DFT results

Compound	Case	Theory	Remark	Result
SiFI2 adsorbate on (021)-oriented C49 TiSi2 terminated by its Si plane (lattice constants a < c < b)	-	rev-vdW-DF2	this method missed its lab check; some starts fell apart, so it may be short-lived	formation energy referenced to gas-phase HF, SiH4, HI and H2 -3.50 eV
oxygen interstitial defect in amorphous In-Ga-Zn oxide of metal composition In:Ga:Zn = 2:1:2	at a site where it rests at charge 0 as a peroxide ion, with O bonded to Zn at 1.99 Å, Zn at 2.05 Å, and O bonded to Ga at 2.10 Å, In at 2.24 Å, Zn at 2.25 Å, Fermi level at the conduction band minimum, against ½O2	HISS	a learned potential made the glass; not checked against measurements, and a related check on crystals missed; a single hole may be bound too weakly; one site in one model	formation energy at charge -1 0.47 eV
CH3C(C)CH adsorbed on the Ru (0001) facet	-	optB88-vdW//rev-vdW-DF2	the same calculation in rev-vdW-DF2 missed its lab check	formation energy (reference species: CH4(g), H2(g)) 3.02 eV
single Si vacancy in the near-interface region of HfO2 on (001)-oriented Si	3.1 Å into the Si from interface 1, the upper (001) face of Si against HfO2, at a site bonded to 4 Si, Fermi level at the VBM of Si, against Si	HISS	one site in one model; includes a wider rearrangement of the stack; not converged with the cell's size; not checked against measurements	formation energy of the defect with charge q = +2 1.75 eV